DFT results

NbSn2 in Fddd
functional: r2SCAN
resistivity temperature coefficient α at 300 K: 0.34 % per K
electrical resistivity at 77 K: 30 uOhm cm
300 K resistivity of a 8 nm line along the most conductive of the three axes: 130 uOhm cm
electronic mean free path λ at T = 300 K weighted by contribution to the current: 2.3 nm
Drude lifetime τ_D at T = 300 K: 3.5 fs
electronic thermal conductivity from the Wiedemann–Franz law at 300 K: 5.6 W m-1 K-1

Pd₅B₂ in C2/c
functional: r2SCAN
resistivity temperature coefficient α at 300 K: 0.38 % per K
electrical resistivity at 77 K: 3.1 uOhm cm
300 K resistivity of a 8 nm line along the most conductive of the three axes: 34 uOhm cm
electronic mean free path λ at T = 300 K weighted by contribution to the current: 8.5 nm
Drude lifetime τ_D at T = 300 K: 14 fs
electronic thermal conductivity from the Wiedemann–Franz law at 300 K: 38 W m-1 K-1

HoCu₄Ag in F4̄3m
functional: r2SCAN
resistivity temperature coefficient α at 300 K: 0.36 % per K
electrical resistivity at 77 K: 4.7 uOhm cm
300 K resistivity of a 8 nm line along the most conductive of the three axes: 48 uOhm cm
electronic mean free path λ at T = 300 K weighted by contribution to the current: 7.1 nm
Drude lifetime τ_D at T = 300 K: 14 fs
electronic thermal conductivity from the Wiedemann–Franz law at 300 K: 27 W m-1 K-1

CuAl2-type Ta₂Ni
functional: PBEsol + spin-orbit coupling
resistivity temperature coefficient α at 300 K: 0.36 % per K
electrical resistivity at 77 K: 9.0 uOhm cm
300 K resistivity of a 8 nm line along the most conductive of the three axes: 46 uOhm cm
electronic mean free path λ at T = 300 K weighted by contribution to the current: 2.3 nm
Drude lifetime τ_D at T = 300 K: 6.8 fs
electronic thermal conductivity from the Wiedemann–Franz law at 300 K: 14 W m-1 K-1

MgZn2-type ScRe₂
functional: r2SCAN
resistivity temperature coefficient α at 300 K: 0.36 % per K
electrical resistivity at 77 K: 5.9 uOhm cm
300 K resistivity of a 8 nm line along the most conductive of the three axes: 35 uOhm cm
electronic mean free path λ at T = 300 K weighted by contribution to the current: 3.9 nm
Drude lifetime τ_D at T = 300 K: 7.1 fs
electronic thermal conductivity from the Wiedemann–Franz law at 300 K: 19 W m-1 K-1

Sc8N5 in R-3m
functional: r2SCAN
resistivity temperature coefficient α at 300 K: 0.45 % per K
electrical resistivity at 77 K: 2.0 uOhm cm
300 K resistivity of a 8 nm line along the most conductive of the three axes: 37 uOhm cm
electronic mean free path λ at T = 300 K weighted by contribution to the current: 6.4 nm
Drude lifetime τ_D at T = 300 K: 15 fs
electronic thermal conductivity from the Wiedemann–Franz law at 300 K: 21 W m-1 K-1

LiSr₄Tm₃Se₈ in R3̄m
functional: r2SCAN
resistivity temperature coefficient α at 300 K: 0.35 % per K
electrical resistivity at 77 K: 5.3 uOhm cm
300 K resistivity of a 8 nm line along the most conductive of the three axes: 71 uOhm cm
electronic mean free path λ at T = 300 K weighted by contribution to the current: 10 nm
Drude lifetime τ_D at T = 300 K: 15 fs
electronic thermal conductivity from the Wiedemann–Franz law at 300 K: 24 W m-1 K-1

Mg₂Ni₃Al in R3̄m
functional: r2SCAN
resistivity temperature coefficient α at 300 K: 0.38 % per K
electrical resistivity at 77 K: 1.1 uOhm cm
300 K resistivity of a 8 nm line along the most conductive of the three axes: 18 uOhm cm
electronic mean free path λ at T = 300 K weighted by contribution to the current: 18 nm
Drude lifetime τ_D at T = 300 K: 34 fs
electronic thermal conductivity from the Wiedemann–Franz law at 300 K: 80 W m-1 K-1

hcp zinc metal in P6₃/mmc
functional: r2SCAN
resistivity temperature coefficient α at 300 K: 0.35 % per K
electrical resistivity at 77 K: 1.3 uOhm cm
300 K resistivity of a 8 nm line along the most conductive of the three axes: 14 uOhm cm
electronic mean free path λ at T = 300 K weighted by contribution to the current: 17 nm
Drude lifetime τ_D at T = 300 K: 9.0 fs
electronic thermal conductivity from the Wiedemann–Franz law at 300 K: 120 W m-1 K-1

BaPt5 in P6/mmm
functional: PBEsol + spin-orbit coupling
resistivity temperature coefficient α at 300 K: 0.35 % per K
electrical resistivity at 77 K: 5.3 uOhm cm
300 K resistivity of a 8 nm line along the most conductive of the three axes: 30 uOhm cm
electronic mean free path λ at T = 300 K weighted by contribution to the current: 7.0 nm
Drude lifetime τ_D at T = 300 K: 14 fs
electronic thermal conductivity from the Wiedemann–Franz law at 300 K: 28 W m-1 K-1

IrO2 in P42/mnm
functional: r2SCAN
resistivity temperature coefficient α at 300 K: 0.57 % per K
electrical resistivity at 77 K: 0.49 uOhm cm
300 K resistivity of a 8 nm line along the most conductive of the three axes: 20 uOhm cm
electronic mean free path λ at T = 300 K weighted by contribution to the current: 15 nm
Drude lifetime τ_D at T = 300 K: 37 fs
electronic thermal conductivity from the Wiedemann–Franz law at 300 K: 85 W m-1 K-1

Ba₄Nb₁₄O₂₃ in Cmmm
functional: PBEsol
resistivity temperature coefficient α at 300 K: 0.41 % per K
electrical resistivity at 77 K: 7.0 uOhm cm
300 K resistivity of a 8 nm line along the most conductive of the three axes: 50 uOhm cm
electronic mean free path λ at T = 300 K weighted by contribution to the current: 6.0 nm
Drude lifetime τ_D at T = 300 K: 15 fs
electronic thermal conductivity from the Wiedemann–Franz law at 300 K: 10 W m-1 K-1

La2Mg4RuAg in Amm2
functional: r2SCAN
resistivity temperature coefficient α at 300 K: 0.35 % per K
electrical resistivity at 77 K: 11 uOhm cm
300 K resistivity of a 8 nm line along the most conductive of the three axes: 51 uOhm cm
electronic mean free path λ at T = 300 K weighted by contribution to the current: 4.0 nm
Drude lifetime τ_D at T = 300 K: 8.9 fs
electronic thermal conductivity from the Wiedemann–Franz law at 300 K: 13 W m-1 K-1

HfTiN2 in P4/mmm
functional: PBEsol + spin-orbit coupling
resistivity temperature coefficient α at 300 K: 0.40 % per K
electrical resistivity at 77 K: 2.2 uOhm cm
300 K resistivity of a 8 nm line along the most conductive of the three axes: 22 uOhm cm
electronic mean free path λ at T = 300 K weighted by contribution to the current: 3.6 nm
Drude lifetime τ_D at T = 300 K: 4.1 fs
electronic thermal conductivity from the Wiedemann–Franz law at 300 K: 39 W m-1 K-1

CaPd₂Al₃ in P6/mmm
functional: r2SCAN
resistivity temperature coefficient α at 300 K: 0.38 % per K
electrical resistivity at 77 K: 2.7 uOhm cm
300 K resistivity of a 8 nm line along the most conductive of the three axes: 20 uOhm cm
electronic mean free path λ at T = 300 K weighted by contribution to the current: 9.8 nm
Drude lifetime τ_D at T = 300 K: 13 fs
electronic thermal conductivity from the Wiedemann–Franz law at 300 K: 37 W m-1 K-1

ordered W₀.₅Mo₀.₅ in Cmmm
functional: PBEsol + spin-orbit coupling
resistivity temperature coefficient α at 300 K: 0.38 % per K
electrical resistivity at 77 K: 0.65 uOhm cm
300 K resistivity of a 8 nm line along the most conductive of the three axes: 15 uOhm cm
electronic mean free path λ at T = 300 K weighted by contribution to the current: 15 nm
Drude lifetime τ_D at T = 300 K: 14 fs
electronic thermal conductivity from the Wiedemann–Franz law at 300 K: 130 W m-1 K-1

LaPdTl in P6̄2m
functional: PBEsol + spin-orbit coupling
resistivity temperature coefficient α at 300 K: 0.34 % per K
electrical resistivity at 77 K: 17 uOhm cm
300 K resistivity of a 8 nm line along the most conductive of the three axes: 66 uOhm cm
electronic mean free path λ at T = 300 K weighted by contribution to the current: 3.2 nm
Drude lifetime τ_D at T = 300 K: 7.4 fs
electronic thermal conductivity from the Wiedemann–Franz law at 300 K: 9.1 W m-1 K-1

Nb₃B₃C in Cmcm
functional: r2SCAN
resistivity temperature coefficient α at 300 K: 0.41 % per K
electrical resistivity at 77 K: 3.5 uOhm cm
300 K resistivity of a 8 nm line along the most conductive of the three axes: 39 uOhm cm
electronic mean free path λ at T = 300 K weighted by contribution to the current: 8.0 nm
Drude lifetime τ_D at T = 300 K: 9.8 fs
electronic thermal conductivity from the Wiedemann–Franz law at 300 K: 25 W m-1 K-1

Y3SiTe2 in Immm
functional: r2SCAN
resistivity temperature coefficient α at 300 K: 0.36 % per K
electrical resistivity at 77 K: 4.2 uOhm cm
300 K resistivity of a 8 nm line along the most conductive of the three axes: 37 uOhm cm
electronic mean free path λ at T = 300 K weighted by contribution to the current: 10 nm
Drude lifetime τ_D at T = 300 K: 15 fs
electronic thermal conductivity from the Wiedemann–Franz law at 300 K: 29 W m-1 K-1

Zr₆GaBi₂ in P6̄2m
functional: r2SCAN
resistivity temperature coefficient α at 300 K: 0.36 % per K
electrical resistivity at 77 K: 9.2 uOhm cm
300 K resistivity of a 8 nm line along the most conductive of the three axes: 45 uOhm cm
electronic mean free path λ at T = 300 K weighted by contribution to the current: 8.6 nm
Drude lifetime τ_D at T = 300 K: 25 fs
electronic thermal conductivity from the Wiedemann–Franz law at 300 K: 13 W m-1 K-1

La₂NiGa₁₀ in I4/mmm
functional: r2SCAN
resistivity temperature coefficient α at 300 K: 0.35 % per K
electrical resistivity at 77 K: 5.4 uOhm cm
300 K resistivity of a 8 nm line along the most conductive of the three axes: 49 uOhm cm
electronic mean free path λ at T = 300 K weighted by contribution to the current: 12 nm
Drude lifetime τ_D at T = 300 K: 15 fs
electronic thermal conductivity from the Wiedemann–Franz law at 300 K: 25 W m-1 K-1

Li₁₅Pd₄ in I4̄3d
functional: r2SCAN
resistivity temperature coefficient α at 300 K: 0.39 % per K
electrical resistivity at 77 K: 4.0 uOhm cm
300 K resistivity of a 8 nm line along the most conductive of the three axes: 60 uOhm cm
electronic mean free path λ at T = 300 K weighted by contribution to the current: 8.1 nm
Drude lifetime τ_D at T = 300 K: 16 fs
electronic thermal conductivity from the Wiedemann–Franz law at 300 K: 24 W m-1 K-1

HfRh₄Zn₂Al in P4/mmm
functional: r2SCAN
resistivity temperature coefficient α at 300 K: 0.37 % per K
electrical resistivity at 77 K: 1.1 uOhm cm
300 K resistivity of a 8 nm line along the most conductive of the three axes: 18 uOhm cm
electronic mean free path λ at T = 300 K weighted by contribution to the current: 31 nm
Drude lifetime τ_D at T = 300 K: 39 fs
electronic thermal conductivity from the Wiedemann–Franz law at 300 K: 95 W m-1 K-1

Y₂AsS in R3̄m
functional: r2SCAN
resistivity temperature coefficient α at 300 K: 0.37 % per K
electrical resistivity at 77 K: 2.5 uOhm cm
300 K resistivity of a 8 nm line along the most conductive of the three axes: 39 uOhm cm
electronic mean free path λ at T = 300 K weighted by contribution to the current: 9.8 nm
Drude lifetime τ_D at T = 300 K: 11 fs
electronic thermal conductivity from the Wiedemann–Franz law at 300 K: 42 W m-1 K-1

W2CoB2 in Immm
functional: r2SCAN
resistivity temperature coefficient α at 300 K: 0.42 % per K
electrical resistivity at 77 K: 1.8 uOhm cm
300 K resistivity of a 8 nm line along the most conductive of the three axes: 22 uOhm cm
electronic mean free path λ at T = 300 K weighted by contribution to the current: 6.3 nm
Drude lifetime τ_D at T = 300 K: 14 fs
electronic thermal conductivity from the Wiedemann–Franz law at 300 K: 41 W m-1 K-1

Hf4BN3 in Pm-3m
functional: r2SCAN
resistivity temperature coefficient α at 300 K: 0.43 % per K
electrical resistivity at 77 K: 2.7 uOhm cm
300 K resistivity of a 8 nm line along the most conductive of the three axes: 32 uOhm cm
electronic mean free path λ at T = 300 K weighted by contribution to the current: 6.9 nm
Drude lifetime τ_D at T = 300 K: 7.1 fs
electronic thermal conductivity from the Wiedemann–Franz law at 300 K: 35 W m-1 K-1

Mg₄RhPtSi₂ in P6̄m2
functional: PBEsol + spin-orbit coupling
resistivity temperature coefficient α at 300 K: 0.39 % per K
electrical resistivity at 77 K: 1.0 uOhm cm
300 K resistivity of a 8 nm line along the most conductive of the three axes: 15 uOhm cm
electronic mean free path λ at T = 300 K weighted by contribution to the current: 24 nm
Drude lifetime τ_D at T = 300 K: 27 fs
electronic thermal conductivity from the Wiedemann–Franz law at 300 K: 91 W m-1 K-1

LaMg4Cu in P-62m
functional: r2SCAN
resistivity temperature coefficient α at 300 K: 0.36 % per K
electrical resistivity at 77 K: 6.7 uOhm cm
300 K resistivity of a 8 nm line along the most conductive of the three axes: 24 uOhm cm
electronic mean free path λ at T = 300 K weighted by contribution to the current: 5.2 nm
Drude lifetime τ_D at T = 300 K: 11 fs
electronic thermal conductivity from the Wiedemann–Franz law at 300 K: 19 W m-1 K-1

Sc₄SbS₂ in Cmcm
functional: PBEsol + spin-orbit coupling
resistivity temperature coefficient α at 300 K: 0.37 % per K
electrical resistivity at 77 K: 11 uOhm cm
300 K resistivity of a 8 nm line along the most conductive of the three axes: 76 uOhm cm
electronic mean free path λ at T = 300 K weighted by contribution to the current: 5.2 nm
Drude lifetime τ_D at T = 300 K: 16 fs
electronic thermal conductivity from the Wiedemann–Franz law at 300 K: 10 W m-1 K-1

Hf₂TlC MAX phase
functional: r2SCAN
resistivity temperature coefficient α at 300 K: 0.38 % per K
electrical resistivity at 77 K: 1.9 uOhm cm
300 K resistivity of a 8 nm line along the most conductive of the three axes: 19 uOhm cm
electronic mean free path λ at T = 300 K weighted by contribution to the current: 18 nm
Drude lifetime τ_D at T = 300 K: 23 fs
electronic thermal conductivity from the Wiedemann–Franz law at 300 K: 62 W m-1 K-1

Ti3AlC2 in P63/mmc
functional: r2SCAN
resistivity temperature coefficient α at 300 K: 0.46 % per K
electrical resistivity at 77 K: 1.0 uOhm cm
300 K resistivity of a 8 nm line along the most conductive of the three axes: 24 uOhm cm
electronic mean free path λ at T = 300 K weighted by contribution to the current: 12 nm
Drude lifetime τ_D at T = 300 K: 27 fs
electronic thermal conductivity from the Wiedemann–Franz law at 300 K: 43 W m-1 K-1

La₄Pd₃Ag in Pmm2
functional: r2SCAN
resistivity temperature coefficient α at 300 K: 0.34 % per K
electrical resistivity at 77 K: 8.1 uOhm cm
300 K resistivity of a 8 nm line along the most conductive of the three axes: 36 uOhm cm
electronic mean free path λ at T = 300 K weighted by contribution to the current: 4.0 nm
Drude lifetime τ_D at T = 300 K: 7.7 fs
electronic thermal conductivity from the Wiedemann–Franz law at 300 K: 20 W m-1 K-1